Within transition-state theory on r²SCAN+rVV10, the reaction Mg-O + NH3 → Mg-NH2 + H-O of one molecule with one Mg-O bond in MgSiO$_3$ glass (at one typical 2.09 Å bond of the attacked MgO5 unit, leaving-group O attached to 1 Si and 3 Mg, its other bonds at 91°, 95° and 104° to this one) (remark: not checked against measurements; a learned potential made the glass; other bonds change too; may be several orders of magnitude too high; the search is unsure in glasses with a metal; includes the molecule's move from another atom, where it may react more easily; rough, as the saddle's unstable mode wasn't resolved; a higher saddle may lie on the way; no tunnelling or back reaction) is found to have a log10 of the rate constant in s⁻¹ (once the molecule is beside the bond, 25 °C) of 3.9. outward diffusion of N at the Rh(100) surface (the most weakly bound atom of an adsorbed layer of 5.2 N atoms/nm² (3 per cell), with the others left on the surface, from its most stable site 2.15 to 4.3 Å deep to that up to 2.15 Å deep) was studied in r²SCAN+rVV10 + harmonic transition-state theory on rescaled rev-vdW-DF2 geometries and vibrations (remark: not checked against measurements), where its log10 of the rate constant in s⁻¹ (200 °C) equals 0.4, its log10 of the rate constant in s⁻¹ (300 °C) equals 2.6 and its log10 of the rate constant in s⁻¹ (400 °C) equals 4.1. inward diffusion of O at the Ru(10-11) surface (the most weakly bound atom of an adsorbed layer of 15.1 O atoms/nm² (10 per cell), with the others left on the surface, from its most stable site on the surface to that up to 2.15 Å deep) was studied in rev-vdW-DF2 + harmonic transition-state theory (remark: not checked against measurements; a lower route may have been missed; the highest saddle may be that of a move along the surface), where its log10 of the rate constant in s⁻¹ (200 °C) equals -12.5, its log10 of the rate constant in s⁻¹ (300 °C) equals -8.1 and its log10 of the rate constant in s⁻¹ (400 °C) equals -5.0. The reaction Si-Si + H2 → Si-H + H-Si of one molecule with one Si-Si bond in SiOₓ glass (x = 1.5, simulated as Si$_{44}$O$_{66}$) (typical homopolar bond of 2.34 Å, target Si with 2 O and 2 Si neighbours, departing Si with 4 Si neighbours making 96°, 97°, 104° with the bond) was studied in transition-state theory on r²SCAN+rVV10 (remark: not checked against measurements; the glass is a bond-switching model; other bonds change too; may be several orders of magnitude too high; no tunnelling or back reaction), where its log10 of the rate constant in s⁻¹ (once the molecule is beside the bond, 25 °C) equals -19.2 and its log10 of the rate per bond in s⁻¹ (in equilibrium with the gas at 1 bar, 25 °C) equals -32.4. Within r²SCAN+rVV10 + harmonic transition-state theory on rescaled rev-vdW-DF2 geometries and vibrations, diffusion of subsurface F toward the Si-terminated PtSi(011) surface (axis convention b < a < c, the least-bound F of an adlayer with θ(F) = 5.1 nm⁻² (4 per cell), other F atoms remaining on the surface, hop from the preferred site 2.37–4.73 Å deep to the preferred site 0–2.37 Å deep) (remark: not checked against measurements) is found to have a log10 of the rate constant in s⁻¹ (200 °C) of -2.3, a log10 of the rate constant in s⁻¹ (300 °C) of 0.4 and a log10 of the rate constant in s⁻¹ (400 °C) of 2.2. outward H diffusion at the mixed Si/Ti-terminated (131) surface of C54-TiSi$_2$ (axes a < b < c, 1.4 H atoms/nm², from its most stable site up to 2.15 Å deep to that on the surface, no tunneling) was studied in RPBE + harmonic transition-state theory on rescaled rev-vdW-DF2 geometries and vibrations (remark: not checked against measurements), where its log10 of the rate constant in s⁻¹ (200 °C) equals 11.7, its log10 of the rate constant in s⁻¹ (300 °C) equals 12.0 and its log10 of the rate constant in s⁻¹ (400 °C) equals 12.2. Within r²SCAN+rVV10 + harmonic transition-state theory on rescaled rev-vdW-DF2 geometries and vibrations, outward migration of fluorine at the Ni/Si-terminated (111) surface of NiSi (b < a < c, F adlayer at 10.4 nm⁻² (8/cell), most weakly held adatom, most stable subsurface site (≤ 2.15 Å) to most stable surface site, coadsorbed atoms left on the surface) (remark: not checked against measurements; metastable, as a structure with another adatom moved lies lower; the saddle leads to a state with another adatom moved) is found to have a log10 of the rate constant in s⁻¹ (200 °C) of 10.3, a log10 of the rate constant in s⁻¹ (300 °C) of 10.7 and a log10 of the rate constant in s⁻¹ (400 °C) of 11.1. The reaction As-Se + NH3 → As-NH2 + H-Se of one molecule with one As-Se bond in As$_2$Se$_3$ glass (for one representative 2.5 Å As–Se bond, attacked As coordinated by 3 Se, leaving Se by 2 As, As–Se–As angle 88°) was studied in transition-state theory on r²SCAN+rVV10 (remark: not checked against measurements; a learned potential made the glass; may be several orders of magnitude too high; the attacked bond doesn't fully break; no tunnelling or back reaction), where its log10 of the rate constant in s⁻¹ (once the molecule is beside the bond, 25 °C) equals -6.1 and its log10 of the rate per bond in s⁻¹ (in equilibrium with the gas at 1 bar, 25 °C) equals -14.8. The reaction Si-H + H2S → Si-SH + H2 of one molecule with one Si-H bond in hydrogenated amorphous Si network (H$_{12}$Si$_{108}$) in which 10% of the atoms are H (representative site, Si–H bond 1.49 Å, attacked Si bound to 1 H and 3 Si, leaving H bound to 1 Si) was studied in transition-state theory on r²SCAN+rVV10 (remark: not checked against measurements; a learned potential made the glass; other bonds change too; may be several orders of magnitude too high; includes the molecule's move from another atom, where it may react more easily; no tunnelling or back reaction), where its log10 of the rate constant in s⁻¹ (once the molecule is beside the bond, 25 °C) equals 4.9. Within transition-state theory on r²SCAN+rVV10, the reaction Ca-O + H2 → Ca-H + H-O of one molecule with one Ca-O bond in CaMgSi$_2$O$_6$ glass (one 2.33-Å bond chosen as typical, the Ca under attack bonded to 8 O, the departing O to 1 Si, 1 Mg and 2 Ca at 84°, 91° and 140° to that bond) (remark: not checked against measurements; a learned potential made the glass; other bonds change too; may be several orders of magnitude too high; the search is unsure in glasses with a metal; includes the molecule's move from another atom, where it may react more easily; rough, as the saddle's unstable mode wasn't resolved; no tunnelling or back reaction) is found to have a log10 of the rate constant in s⁻¹ (once the molecule is beside the bond, 25 °C) of -12.2. Within BEEF-vdW + harmonic transition-state theory on rescaled rev-vdW-DF2 geometries and vibrations, inward diffusive transport of oxygen at the stepped (211)-oriented Ir surface (5.5 at./nm² of adsorbed O (4 per simulation cell), surface-to-subsurface migration of the weakest-bound atom between its most stable sites, final depth up to 2.15 Å, others as surface spectators) (remark: not checked against measurements; the highest saddle may be that of a move along the surface; rough, as the saddle is mainly a motion of other atoms; the saddle leads to a state with a displaced host atom) is found to have a log10 of the rate constant in s⁻¹ (200 °C) of -9.3, a log10 of the rate constant in s⁻¹ (300 °C) of -5.4 and a log10 of the rate constant in s⁻¹ (400 °C) of -2.7. Cl diffusion into the Si/Ti-terminated Ti$_5$Si$_3$(0001) surface (2.1 Cl atoms/nm², from the lowest-energy site within 2.15 Å below the surface to the lowest-energy site at a depth of 2.15–4.3 Å) was studied in BEEF-vdW + harmonic transition-state theory on rescaled rev-vdW-DF2 geometries and vibrations (remark: not checked against measurements; run without spin, though it may be magnetic), where its log10 of the rate constant in s⁻¹ (200 °C) equals -18.5, its log10 of the rate constant in s⁻¹ (300 °C) equals -13.0 and its log10 of the rate constant in s⁻¹ (400 °C) equals -9.2.